When zinc antimonate (ZnSb2O6) in No. 162 is calculated with N12, the Hill shear modulus is 55.93 GPa, the Young's modulus E in the Hill approximation is 147.6 GPa, the elastic constant C11 is 299.5 GPa, the elastic constant C12 is 144.7 GPa and the elastic constant C13 is 69.95 GPa.